{"formula": "CH4 adsorbed on GaN(10-10) carrying a single NH2 on every top-layer Ga and a single H on every top-layer N", "case": "molecularly adsorbed at 1.01 per nm²", "xc": "RPBE-D3//r2SCAN+rVV10", "remark": "not checked against measurements", "ΔE_ads (negative means binding) [eV]": -0.18}
{"formula": "adsorbed SiHCl3 on Si-terminated NbSi2(10-12) carrying 16.3 pre-adsorbed F per nm²", "case": "slab cell with a surface area of 1.53 nm²", "xc": "RPBE//rev-vdW-DF2", "remark": "the same calculation in rev-vdW-DF2 missed its lab check on clean surfaces; the surface itself rearranges; the layer has a lower arrangement that the search missed; may include a further rebuilding of the surface", "binding energy to the surface (negative if bound) [eV]": 0.16}
{"formula": "CpH adsorbed on Al-terminated NiAl(100)", "xc": "optB88-vdW//rev-vdW-DF2", "remark": "the same calculation in rev-vdW-DF2 missed its lab check", "binding energy to the surface (negative if bound) [eV]": -2.77, "formation energy (reference species: CH4(g), H2(g)) [eV]": 3.20}
{"formula": "Ir(acac)3 adsorbed on Ir(211) precovered with 5.5 CO per nm²", "case": "1.82 nm² cell, acac: acetylacetonate", "xc": "RPBE//rev-vdW-DF2", "remark": "the same calculation in rev-vdW-DF2 missed its lab check on clean surfaces", "binding energy to the surface (negative if bound) [eV]": 2.07, "change in E_ads with respect to the pristine surface (positive = less strongly bound) [eV]": 2.41}
{"formula": "Al(C2H5)3 on the (101) face of Al/Cu-terminated θ-CuAl2", "xc": "rev-vdW-DF2", "remark": "this method missed its lab check; some starts fell apart, so it may be short-lived", "binding energy to the surface (negative if bound) [eV]": -1.17, "formation energy with Al(s), CH4(g) and H2(g) as reference states [eV]": 3.24}
{"formula": "OH/Ag(111), clean surface", "case": "molecularly adsorbed at 0.87 per nm²", "xc": "vdW-DF2", "remark": "the same calculation in r2SCAN+rVV10 missed its lab check", "ΔE_ads (negative means binding) [eV]": -2.56}
{"formula": "CH3CH(CH3)OH adsorbed on (111)-oriented rhodium after prior adsorption of 1.9 C₅H₅ groups per nm²", "case": "slab cell with a surface area of 1.57 nm²", "xc": "RPBE//rev-vdW-DF2", "remark": "the same calculation in rev-vdW-DF2 missed its lab check on clean surfaces", "binding energy to the surface (negative if bound) [eV]": 0.28}
{"formula": "atomic N adsorbed on Pt(111), with a quarter layer of O in fcc hollows (2×2)", "case": "0.94 adsorbates per nm²", "xc": "r2SCAN+rVV10", "remark": "not checked against measurements; the program warned about an electronic state; a lower site may have been missed; at best metastable, as a reacted form is lower in r2SCAN+rVV10; a bond of the surface opens", "ΔE_ads (negative means binding) [eV]": -3.95, "adsorption energy relative to ½ N2 [eV]": 0.84}
{"formula": "NO adsorbate on Mo(110) precovered with ethylcyclopentadienyl at an areal density of 2.3 nm⁻²", "case": "slab cell with a surface area of 1.75 nm²", "xc": "r2SCAN+rVV10//rev-vdW-DF2", "remark": "the same calculation in rev-vdW-DF2 missed its lab check on clean surfaces", "binding energy to the surface (negative if bound) [eV]": -3.90}
{"formula": "GaMe3 adsorbed on AlN(10-10), with one NH2 on each top Al and one H on each top N", "case": "molecularly adsorbed at 1.08 per nm²", "xc": "RPBE-D3//r2SCAN+rVV10", "remark": "not checked against measurements", "ΔE_ads (negative means binding) [eV]": -0.93}
{"formula": "N2 adsorbed on Si(111), with one CH3 on each top Si atom", "case": "coverage 0.87 per nm², intact", "xc": "RPBE-D3//r2SCAN+rVV10", "remark": "not checked against measurements", "ΔE_ads (negative means binding) [eV]": -0.08}
{"formula": "SiH3N(CH3)2 adsorbed on the PF3-precovered (4.3 nm⁻²), Co/Si-terminated CoSi(100) surface", "case": "slab cell with a surface area of 1.17 nm²", "xc": "optB88-vdW//rev-vdW-DF2", "remark": "the same calculation in rev-vdW-DF2 missed its lab check on clean surfaces; an adsorbed state may be short-lived", "binding energy to the surface (negative if bound) [eV]": -1.31}
{"formula": "SiCl4 on Si-terminated tetragonal WSi2(112) with 4.8 CH3 nm⁻² preadsorbed", "case": "slab cell with a surface area of 1.24 nm²", "xc": "RPBE//rev-vdW-DF2", "remark": "the same calculation in rev-vdW-DF2 missed its lab check on clean surfaces", "binding energy to the surface (negative if bound) [eV]": 0.14, "change in E_ads with respect to the pristine surface (positive = less strongly bound) [eV]": -0.09}
{"formula": "CF4 on the bare (0001) facet of hexagonal La2O3", "case": "molecularly adsorbed at 0.83 per nm²", "xc": "rev-vdW-DF2//r2SCAN+rVV10", "remark": "not checked against measurements", "ΔE_ads (negative means binding) [eV]": -0.18}
{"formula": "SiCl4 adsorbed on a NiSi(111) surface terminated by nickel and silicon and already carrying 1.9 cyclopentadienyl ligands per square nanometer", "case": "slab cell with a surface area of 1.54 nm²", "xc": "r2SCAN+rVV10//rev-vdW-DF2", "remark": "the same calculation in rev-vdW-DF2 missed its lab check on clean surfaces", "binding energy to the surface (negative if bound) [eV]": -0.50}
{"formula": "pyrrole adsorbed on bare monoclinic ZrO2(-111)", "case": "molecularly adsorbed at 0.75 per nm²", "xc": "rev-vdW-DF2//r2SCAN+rVV10", "ΔE_ads (negative means binding) [eV]": -1.09}
{"formula": "AlMe2(OiPr) adsorbed on hydroxylated monoclinic HfO2(001), with 7.6 bridging OH per nm²", "case": "molecularly adsorbed at 0.95 per nm²", "xc": "RPBE-D3//r2SCAN+rVV10", "remark": "not checked against measurements; counts from the monomer, though the vapour can be largely dimers", "ΔE_ads (negative means binding) [eV]": -2.22}
{"formula": "SiH2I2 adsorbed on Si-terminated IrSi(011) (axes b < a < c) precovered with 5.1 F per nm²", "case": "slab cell with a surface area of 1.57 nm²", "xc": "optB88-vdW//rev-vdW-DF2", "remark": "the same calculation in rev-vdW-DF2 missed its lab check on clean surfaces; it may split as it lands", "binding energy to the surface (negative if bound) [eV]": -1.01}
{"formula": "adsorbed CH3 on Al-terminated Al3Ti(110) carrying 10.7 pre-adsorbed C per nm²", "case": "slab cell with a surface area of 1.4 nm²", "xc": "rev-vdW-DF2", "remark": "this method missed its lab check on clean surfaces; the surface itself rearranges; the layer rearranges into a lower form than its reference; the layer has a lower arrangement that the search missed; may include a further rebuilding of the surface", "binding energy to the surface (negative if bound) [eV]": -2.96, "change in E_ads with respect to the pristine surface (positive = less strongly bound) [eV]": -1.02}
{"formula": "SiH3Cl on silicon-terminated CoSi2(111) with a pre-existing N,N′-diisopropylacetamidinate (iPr-amd) coverage of 1.3 per nm²", "case": "1.49 nm² cell, iPr-amd: N,N'-diisopropylacetamidinate", "xc": "RPBE//rev-vdW-DF2", "remark": "the same calculation in rev-vdW-DF2 missed its lab check on clean surfaces", "binding energy to the surface (negative if bound) [eV]": 0.43}
{"formula": "iPrOH adsorbed on hydroxylated bixbyite In2O3(111), with 3.4 bridging OH per nm²", "case": "molecularly adsorbed at 0.56 per nm²", "xc": "rev-vdW-DF2//r2SCAN+rVV10", "remark": "not checked against measurements", "ΔE_ads (negative means binding) [eV]": -1.10}
{"formula": "AlMe2(OiPr) adsorbed on hydroxylated β-Ga2O3(010), with 5.8 terminal OH and 5.8 bridging OH per nm²", "case": "molecularly adsorbed at 0.73 per nm²", "xc": "ωB97M-V//r2SCAN+rVV10", "remark": "not checked against measurements; counts from the monomer, though the vapour can be largely dimers; a bond of the surface opens", "ΔE_ads (negative means binding) [eV]": -2.21}
{"formula": "atomic chlorine adsorbed on the Si-terminated (10-12) surface of TaSi2 with 7.9 preadsorbed CH3 per nm²", "case": "slab cell with a surface area of 1.53 nm²", "xc": "r2SCAN+rVV10//rev-vdW-DF2", "remark": "the same calculation in rev-vdW-DF2 missed its lab check on clean surfaces; the surface itself rearranges; the layer has a lower arrangement that the search missed", "binding energy to the surface (negative if bound) [eV]": -3.76, "change in E_ads with respect to the pristine surface (positive = less strongly bound) [eV]": -0.04}
{"formula": "adsorption structure of Cl2 on bare, non-hydroxylated β-Si3N4(0001)", "case": "molecularly adsorbed at 0.67 per nm²", "xc": "HSE06-D3//r2SCAN+rVV10", "remark": "not checked against measurements; the surface is metastable, as it has a lower form; at best metastable, as a reacted form is lower in r2SCAN+rVV10", "ΔE_ads (negative means binding) [eV]": -1.11}
{"formula": "adsorbed SiH3N(CH3)2 on the Si-terminated (111) surface of C54-phase TiSi2 at a N(CH3)2 precoverage of 3.7 nm⁻²", "case": "slab cell with a surface area of 1.36 nm²", "xc": "r2SCAN+rVV10//rev-vdW-DF2", "remark": "the same calculation in rev-vdW-DF2 missed its lab check on clean surfaces; an adsorbed state may be short-lived; it may split as it lands", "binding energy to the surface (negative if bound) [eV]": -0.43}
{"formula": "Zr(NEtMe)4 adsorbed on 4H-SiC(0001), with one H on each top Si atom", "case": "coverage 0.64 per nm², intact", "xc": "ωB97M-V//r2SCAN+rVV10", "remark": "not checked against measurements", "ΔE_ads (negative means binding) [eV]": -0.77}
{"formula": "Cu(dmap)2 adsorbed on Al/Cu-terminated η2-CuAl(001) (axes b < c < a)", "case": "dmap: 1-dimethylamino-2-propoxide", "xc": "optB88-vdW//rev-vdW-DF2", "remark": "the same calculation in rev-vdW-DF2 missed its lab check", "binding energy to the surface (negative if bound) [eV]": -5.29, "formation energy E_f with respect to solid copper and gaseous CH4, H2O, NH3 and H2 [eV]": 5.00}
{"formula": "Pt(CH3)2(CO)2 adsorbed on Si-terminated PtSi(011) (axes b < a < c) precovered with 2.5 H per nm²", "case": "slab cell with a surface area of 1.58 nm²", "xc": "RPBE//rev-vdW-DF2", "remark": "the same calculation in rev-vdW-DF2 missed its lab check on clean surfaces; it may split as it lands", "binding energy to the surface (negative if bound) [eV]": -0.20, "change in E_ads with respect to the pristine surface (positive = less strongly bound) [eV]": 0.00}
{"formula": "Ru(C6H6)(tmm) adsorbed on Ru(0001) precovered with 10.1 H per nm²", "case": "1.59 nm² cell, tmm: trimethylenemethane", "xc": "RPBE//rev-vdW-DF2", "remark": "the same calculation in rev-vdW-DF2 missed its lab check on clean surfaces; the search may have missed a lower arrangement of the layer", "binding energy to the surface (negative if bound) [eV]": 0.50, "change in E_ads with respect to the pristine surface (positive = less strongly bound) [eV]": 0.31}
{"formula": "atomic N adsorbed on fluorinated MgO(111), with 13.1 bridging F per nm²", "case": "1.09 adsorbates per nm²", "xc": "rev-vdW-DF2//r2SCAN+rVV10", "remark": "not checked against measurements", "ΔE_ads (negative means binding) [eV]": -0.06, "adsorption energy relative to ½ N2 [eV]": 5.10}
{"formula": "Al(CH3)F2* on Al-terminated Ni2Al3(10-11)", "xc": "RPBE//rev-vdW-DF2", "remark": "the same calculation in rev-vdW-DF2 missed its lab check", "binding energy to the surface (negative if bound) [eV]": -1.76, "reaction energy to form it from solid aluminum and gaseous CH4, HF and H2 [eV]": -3.64}
{"formula": "adsorbed HCl on Al-terminated Al3Ta(110) carrying 8.6 pre-adsorbed Cl per nm²", "case": "slab cell with a surface area of 1.4 nm²", "xc": "r2SCAN+rVV10//rev-vdW-DF2", "remark": "the same calculation in rev-vdW-DF2 missed its lab check on clean surfaces; the surface itself rearranges; the layer has a lower arrangement that the search missed; may include a further rebuilding of the surface", "binding energy to the surface (negative if bound) [eV]": -0.29, "change in E_ads with respect to the pristine surface (positive = less strongly bound) [eV]": -0.02}